{"compound": "Ti3Ru2", "space_group": "P4/mmm, tetragonal", "system": "neutral Ti_{Ru} (site 2 of 2), Ru-rich limit, 40-atom supercell", "method": "DFT (r2SCAN)", "defect formation enthalpy ΔH_f [eV]": 3.3}